Computed values

HSE06 run on Ca3RhIn3Ge2, (10-10)-oriented film, approximately 13 Å thick, indexed in the ordered unit cell, with Ba on the outermost Ca sites finished: density of states within about 0.2 eV of the Fermi level = 0.525 states/eV per atom
SOGGA run on NbWCrMn in F-43m, neutral Mn vacancy (VMn), 32-atom host supercell finished: density of states within about 0.4 eV of the Fermi level = 0.582 states/eV per atom